DFT results

Formula & Symmetry & Case & Theory & Result \\
\hline
Mg2TiAu3 & P4/mmm & (101) surface, 12.1 Å film & r2SCAN+D3(BJ)-ATM & total magnetic moment per atom 0.20 μB per atom \\
MoCo & Pmma, #51 & - & DFT (r2SCAN) & cell volume per atom 12.7 Å^3/atom \\